Computed values

- InGa$_5$P$_3$As$_3$ in P3m1, No. 156, using the InGa$_5$P$_3$Sb$_3$ cell parameters: DFT-PBEsol (remark: without LO-TO splitting) ω$_{max}$(Γ) 316 cm-1
- LaNi2As2 in I4/mmm, -0.75% biaxial strain in the (001) plane: DFT-r2SCAN density of electronic states g(E) within roughly 0.2 eV on either side of the Fermi level 0.528 states/eV per atom, E$_{strain}$ 0.238 meV/atom, mean in-plane stress (negative in compression) -0.589 GPa